crystal & system & method & remark & N_broken (back bonds, per cell) \\
\hline
initially bare amorphous InGaZnO4, after adsorbing 12.0 H per nm² & 1.16 nm² cell & r2SCAN+rVV10 & a rebuilt layer, which a real surface needn't reach; one patch of a glass that a learned potential made & 12 \\